DFT results

Compound  Space group  Case  Theory  Atomic magnetic moment of magnesium [μB]  Ω_rel [Å³]  d_min(Mg-Al) [Å]  d_min(Mg-Ta) [Å]
Ta2AlC  #194  added Mg atom, in an Al site, the original Al pushed off it  r2SCAN  0  15.7  2.82  2.89